First-principles data

formula  system  method  remark  log10 of the rate constant of crossing the barrier in s⁻¹ (from the adsorbed state, 100 °C)  log10 of the rate constant of crossing the barrier in s⁻¹ (from the adsorbed state, 200 °C)  log10 of the rate constant of crossing the barrier in s⁻¹ (from the adsorbed state, 300 °C)  log10 of the rate constant of crossing the barrier in s⁻¹ (from the adsorbed state, 400 °C)
(101) face of α-cristobalite (SiO₂) bearing 4.9 single silanols (≡Si–OH) per square nanometre  reaction O-H* + SiCl4 + pyridine → O-SiCl3* + pyridine·HCl (first ligand exchange), 1.63 nm² cell  transition-state theory on HSE06-D3(BJ)//r2SCAN+rVV10 with a ωB97M-V cluster correction  r2SCAN+rVV10 missed its lab check on barriers  3.7  5.4  6.5  7.2